{"formula": "W-Mo compound WMo2", "sg": "No. 69", "xc": "PBEsol", "formation energy per atom [eV atom⁻¹]": 0.0}
{"formula": "In3Ga3P5As", "sg": "No. 8", "case": "superlattice with a 2 + 2 repeat", "xc": "PBE", "remark": "doubtful: it includes the strain energy of another functional's geometry", "formation energy per atom [eV atom⁻¹]": -0.3}
{"formula": "MoVS2Se2", "sg": "P3m1", "xc": "PBE+D3(BJ)", "formation energy per atom [eV atom⁻¹]": -0.8}
{"formula": "MnNi3Al4", "sg": "P4/mmm", "xc": "PBE", "remark": "doubtful: it includes the strain energy of another functional's geometry", "formation energy per atom [eV atom⁻¹]": -0.5}
{"formula": "Cu3TeSe", "sg": "No. 99", "case": "superlattice with a 1 + 1 repeat", "xc": "r2SCAN", "remark": "doubtful: it includes the strain energy of another functional's geometry", "formation energy per atom [eV atom⁻¹]": -0.1}
{"formula": "WGaB", "sg": "Cmcm", "xc": "PBE", "formation energy per atom [eV atom⁻¹]": -0.1}
{"formula": "MgCdPbZnTe4", "sg": "Cm", "case": "1 + 1 superlattice", "xc": "PET-OMat-S (machine-learned potential)", "formation energy per atom [eV atom⁻¹]": -0.5}
{"formula": "TiVSiGe", "sg": "No. 47", "case": "superlattice with a 2 + 2 repeat", "xc": "revTPSS", "remark": "doubtful: it includes the strain energy of another functional's geometry", "formation energy per atom [eV atom⁻¹]": -0.5}